Q: What does B2GP-PLYP-D3(BJ)//ωB97X-D3(BJ) give for the gas-phase dissociative electron attachment e⁻ + Cu(OH)(dmap) → Cu(OH) + dmap⁻ (dmap: 1-dimethylamino-2-propoxo) (remark: not checked against measurements)?
A: The minimum energy thermochemically required for the reaction at 0 K is 1.00 eV.

Task: estimate the ωB97M-V//ωB97X-D3(BJ) result for the gas-phase dissociative ionization e⁻ + Si(NH2)(NMe2)3 → Si(NMe2)3 + NH2⁺ + 2 e⁻ (remark: not checked against measurements).
Answer: minimum energy thermochemically required for the reaction at 0 K 15.94 eV

Task: estimate the ωB97M-V//ωB97X-D3(BJ) result for the gas-phase ion-pair formation e⁻ + FeCp2 → FeCp⁺ + Cp⁻ + e⁻ (remark: not checked against measurements).
Answer: minimum energy thermochemically required for the reaction at 0 K 8.97 eV

Q: What does B2GP-PLYP-D3(BJ)//ωB97X-D3(BJ) give for the gas-phase dissociative electron attachment e⁻ + GaHMe → GaH⁻ + CH3 (remark: not checked against measurements)?
A: The minimum energy thermochemically required for the reaction at 0 K is 1.39 eV.

Task: estimate the PBE0-D3(BJ)//ωB97X-D3(BJ) result for the gas-phase DI process e⁻ + Ga(CF3)2 → 2e⁻ + Ga(CF3)⁺ + CF3 (remark: not checked against measurements).
Answer: minimum energy thermochemically required for the reaction at 0 K 9.47 eV

Task: estimate the ωB97M-V//ωB97X-D3(BJ) result for the gas-phase dissociative electron attachment e⁻ + BMe2(StBu) → BMe2 + StBu⁻ (remark: not checked against measurements).
Answer: minimum energy thermochemically required for the reaction at 0 K 2.50 eV

Q: What does B2GP-PLYP-D3(BJ)//ωB97X-D3(BJ) give for the gas-phase DEA channel SbCl2(SH) + e⁻ → SbCl2⁻ + SH (remark: not checked against measurements; a ground state's spin is unsure)?
A: The minimum energy thermochemically required for the reaction at 0 K is 0.74 eV.

Q: What does ωB97M-V//ωB97X-D3(BJ) give for the gas-phase electron-impact dissociative ionization YI + e⁻ → I⁺ + Y + 2e⁻ (remark: not checked against measurements; includes a large, rough spin-orbit shift; an atom's spin-orbit lowering may be too small)?
A: The minimum energy thermochemically required for the reaction at 0 K is 13.87 eV.

Q: What does r2SCAN-D4//ωB97X-D3(BJ) give for the gas-phase dissociative electron attachment e⁻ + Co(allyl)(CO)3 → Co(CO)3⁻ + allyl (remark: not checked against measurements; the double hybrid and the other functionals disagree)?
A: The minimum energy thermochemically required for the reaction at 0 K is 0.28 eV.

Q: What does r2SCAN-D4//ωB97X-D3(BJ) give for dissociative ionization of gaseous AsO2 into AsO + O⁺ + 2 e⁻ by electron impact (remark: not checked against measurements)?
A: The minimum energy thermochemically required for the reaction at 0 K is 17.61 eV.

Task: estimate the B2GP-PLYP-D3(BJ)//ωB97X-D3(BJ) result for the gas-phase dissociative ionization e⁻ + B(vinyl) → B⁺ + C2H3 + 2 e⁻ (remark: not checked against measurements).
Answer: minimum energy thermochemically required for the reaction at 0 K 12.67 eV

Task: estimate the r2SCAN-D4//ωB97X-D3(BJ) result for the gas-phase dissociative ionization e⁻ + BH(OtBu) → BH⁺ + OtBu + 2 e⁻ (remark: not checked against measurements).
Answer: minimum energy thermochemically required for the reaction at 0 K 14.84 eV